ordered Sn0.5Ge0.5Se0.25Te0.75 (R3m) by rVV10 -> theoretical minimum direct band gap 0.558 eV